Simulation summary

monoclinic YScIn2N4 [Cm, No. 8] (+2% biaxial strain in the (100) plane) was studied in revPBE, where its calculated band gap equals 1.04 eV.
Within GW (G0W0@PBE), BaSrTi2O6 [P4mm] is found to have a calculated band gap of 3.35 eV. Experiment gives Ba0.5Sr0.5TiO3 (alloy, Pm-3m) an optical gap of 3.05 eV (film, spin-coated at 5500 rpm on Si(100), annealed 850 C, reflectance Tauc plot).